Calculated properties

Compound; Case; Theory; Remark; Core-level Be 1s binding-energy shift (relative to the perfect crystal) [eV]
bromellite (beryllium oxide); V_O, charge -2, atom: Be with 3 O at 1.60 to 1.71 Å and 3 Be at 2.11 to 2.23 Å, 2.1 Å from the defect; PBEsol ΔSCF on r²SCAN geometries; such values missed their lab check, which had only other elements; -3.07